DFT results

| Formula | System | Theory | Newly formed Si–Si bond length in the product (shorter of two) [Å] | Final-state Si–Si bond length for the longer of the two newly formed bonds [Å] |
|---|---|---|---|---|
| otherwise H-terminated Si(001)-(2×1) | reaction Si3H8(g) → Si2H5* + SiH3* (dissociative adsorption) at neighbouring atoms of two dimers in one row (bare Si and bare Si), 2.36 nm² simulation cell | r2SCAN+rVV10 | 2.34 | 2.35 |